Computed values

formula; symmetry; system; functional; remark; isotropic HFCC of ²⁹Si [MHz]; anisotropic HF interaction constant b for ²⁹Si (defined by A∥ = a + 2b) [MHz]
diamond cubic Si; No. 227; W at a substitutional site, charge 0, spin 1, about Td symmetry, nucleus: Si with 3 Si at 2.36 Å and 1 W at 2.45 Å, 2.45 Å from the atom with the most spin, mean of 4 alike; DD-PBE0 on HSE06 geometries; the isotropic part lacks core polarization; 28.2; 0.86
beta-N4Si3; -; C-on-N substitution paired with a P-on-Si substitution, charge +1, spin 1/2, on the N site with 3 Si at a mean 1.73 Å, about Cs symmetry, nucleus: Si with 4 N at 1.73 to 1.75 Å, 3.4 Å from the atom with the most spin, mean of 2 alike; PBEsol on HSE06 geometries; the isotropic part lacks core polarization; 2.67; -0.46